First-principles data

| crystal | symmetry | case | theory | result | experiment |
|---|---|---|---|---|---|
| CdTe | R-3m | - | HSE06+D3(BJ) | effective mass of electrons 0.16 m₀ | CdTe (F-43m): electron mass = 0.096 m_e (298 K, density-of-states) |
| ScTiCo2 | P4/mmm, #123 | - | r2SCAN+SOC | DOS within ~0.2 eV of EF 0.385 states/eV per atom; largest on-site spin moment 1.133 μB; maximum on-site orbital magnetic moment (absolute value) 0.033 μB | - |
| BaSrMgLaTe4 | P2/m | - | HSE06 | E_f -1.62 eV per atom | - |
| SrSc2ZrO6 | P4/mmm, #123 | - | GGA-PBEsol | effective mass of electrons 0.77 m₀ | - |
| Pd3Ni3Ag2AuSn6 | R3, #146 | (10-10)-plane biaxial strain: -1% | r²SCAN | c-axis lattice parameter 16.32 Å; crystal density 10.02 g cm⁻³; mean nearest-neighbour distance 2.631 Å; d_min(Ag–first shell) 2.698 Å; distance from Ag to its farthest first-shell neighbor 2.999 Å; strain perpendicular to the (10-10) plane 1.012 % | - |
| AlBAs2 | R3m, #160 | - | PET-MAD-S 1.6 (machine-learned potential) | stiffness matrix element C44 54.41 GPa; Poisson's ratio (Hill) 0.228; HV (empirical estimate) 9.209 GPa; longitudinal sound speed in the polycrystalline material 6.360 km s⁻¹; aggregate shear-wave velocity VS 3.773 km s⁻¹; Debye temperature from elastic constants 473.1 K | - |
| SnPtO4 | Cmmm | - | r²SCAN | cell parameter a 6.540 Å; lattice constant b 6.599 Å; c-axis lattice parameter 3.198 Å; crystal density 9.091 g cm⁻³; mean nearest-neighbour distance 2.010 Å; d_min(Pt–first shell) 1.993 Å | - |
| Ce2FeNiN | P4/mmm, #123 | - | HSE06 | average volume per atom 16.7 Å³ per atom | - |